DFT results

| Compound | Case | Functional | Result |
|---|---|---|---|
| Hdmap adsorbed on Ni(111) | Hdmap: 1-dimethylamino-2-propanol | rev-vdW-DF2 | minimum bond length from adsorbed-species nitrogen to surface nickel 2.14 angstrom; d_C–C of the adsorbed species 1.52 angstrom; length of the C–O bond in the adsorbed state 1.43 angstrom; longest C-N bond length in the adsorbate 1.50 angstrom |
| SiOCH(CH2N(CH3)2)(CH3) adsorbed at the δ-Ni2Si(100) facet terminated by nickel atoms (cell edges ordered b < a < c) | - | rev-vdW-DF2 | minimum bond length from adsorbed-species nitrogen to surface nickel 2.07 angstrom; minimum bond length from adsorbed-species silicon to surface nickel 2.27 angstrom; shortest Si(adsorbate)–Si(surface) bond length 2.55 angstrom; longest intra-adsorbate C-C bond length 1.54 angstrom; longest C-N bond length in the adsorbate 1.50 angstrom; length of the C–O bond in the adsorbed state 1.44 angstrom |